Q: What does ωB97X-D3(BJ) give for gaseous LaH(NHMe)2⁻ (doublet, anion of: hydridobis(methylamido)lanthanum)?
A: The Hirshfeld charge on the La atom is 0.09 e, the Hirshfeld charge on the lone H on the central La is -0.33 e, the Hirshfeld charge on each methylamido ligand is -0.38 e, the Hirshfeld spin population on the La atom is 0.93, the Hirshfeld spin population on the lone H on the central La is 0.01 and the Hirshfeld spin population on each methylamido ligand is 0.03.

Task: estimate the ωB97X-D3(BJ) result for gaseous La(iPr-fmd)2⁻ (singlet, anion of: bis(N,N'-diisopropylformamidinato)lanthanum).
Answer: Hirshfeld charge on the La atom 0.10 e and Hirshfeld charge on each N,N'-diisopropylformamidinato ligand -0.55 e

Q: What does ωB97X-D3(BJ) give for gaseous La(tBu)Cl2 (name: (tert-butyl)dichlorolanthanum)?
A: The Hirshfeld charge on the La atom is 0.80 e, the Hirshfeld charge on the tert-butyl ligand is -0.09 e and the Hirshfeld charge on each Cl atom is -0.36 e.

Q: What does ωB97X-D3(BJ) give for gaseous LaCl3(NCMe)⁺ (doublet, cation of: (acetonitrile)trichlorolanthanum)?
A: The Hirshfeld charge on the La atom is 1.02 e, the least positive Hirshfeld charge on one Cl atom is -0.25 e, the most positive Hirshfeld charge on one Cl atom is -0.04 e, the Hirshfeld charge on the acetonitrile ligand is 0.31 e, the Hirshfeld spin population on the La atom is 0.01 and the lowest Hirshfeld spin population on one Cl atom is 0.00.

Q: What does ωB97X-D3(BJ) give for gaseous La(iPrCp) (name: (isopropylcyclopentadienyl)lanthanum) (remark: a ground state's spin is unsure)?
A: The Hirshfeld charge on the La atom is 0.17 e and the Hirshfeld charge on the isopropylcyclopentadienyl ligand is -0.17 e.

Q: What does ωB97X-D3(BJ) give for gaseous LaMe2 (name: dimethyllanthanum)?
A: The Hirshfeld charge on the La atom is 0.65 e, the Hirshfeld charge on each methyl ligand is -0.33 e, the Hirshfeld spin population on the La atom is 0.96 and the Hirshfeld spin population on each methyl ligand is 0.02.